Simulation summary

According to r²SCAN+rVV10, Ti4InTe8 (space group R-3m, #166) has an elastic modulus c11 of 74.2 GPa, an elastic modulus c12 of 14.5 GPa, an elastic modulus c13 of 11.7 GPa, an elastic modulus c33 of 27.3 GPa, an elastic modulus c44 of 17.0 GPa and an elastic modulus c14 of -6.5 GPa.
At the r2SCAN level, PtCa2GeSi2 (space group Fmmm, #69) shows an elastic modulus c44 of 33.7 GPa, an elastic modulus c55 of 63.5 GPa and an elastic modulus c66 of 33.3 GPa.
At the r2SCAN level, Nb2Rb4Si8O23 (space group P-1, #2) shows an elastic modulus c45 of -8.4 GPa, an elastic modulus c46 of -1.0 GPa and an elastic modulus c56 of 0.5 GPa.
According to r2SCAN, double perovskite NbErBa2O6 has an elastic modulus c11 of 307 GPa, an elastic modulus c12 of 77.4 GPa and an elastic modulus c44 of 77.8 GPa.
At the r²SCAN+rVV10 level, MnLaSe3 (space group P2_1/c, #14) shows an elastic modulus c44 of 24.8 GPa, an elastic modulus c55 of 25.7 GPa, an elastic modulus c66 of 20.4 GPa, an elastic modulus c15 of -2.1 GPa, an elastic modulus c25 of -6.9 GPa and an elastic modulus c35 of -0.7 GPa.
At the r2SCAN level, Nb2ZnSe4 (space group C2/m, #12) shows an elastic modulus c46 of -2.1 GPa.
According to r2SCAN, Cu2Nb8O21 (space group C2/m) has an elastic modulus c44 of 65.6 GPa, an elastic modulus c55 of 75.0 GPa, an elastic modulus c66 of 83.8 GPa, an elastic modulus c15 of -1.3 GPa, an elastic modulus c25 of -2.9 GPa and an elastic modulus c35 of -6.4 GPa.
According to r²SCAN+rVV10, BiCa3Te (space group Cmce, #64) has an elastic modulus c11 of 48.7 GPa, an elastic modulus c12 of 19.1 GPa, an elastic modulus c13 of 26.4 GPa, an elastic modulus c22 of 82.1 GPa, an elastic modulus c23 of 17.9 GPa and an elastic modulus c33 of 73.7 GPa.
According to r2SCAN, CrScLa2Se6 (space group P2_1/c, #14) has an elastic modulus c46 of 0.0 GPa.
According to r²SCAN+U, Mn5NbP6O24 (space group P1, #1) has an elastic modulus c45 of 6.1 GPa, an elastic modulus c46 of 0.7 GPa and an elastic modulus c56 of 2.4 GPa.
At the r²SCAN+rVV10 level, In3AsP2 (space group Cc, #9) shows an elastic modulus c46 of -10.7 GPa.
At the r2SCAN level, Ag2Pd(NO2)4 (space group P21/c) shows an elastic modulus c46 of -1.5 GPa.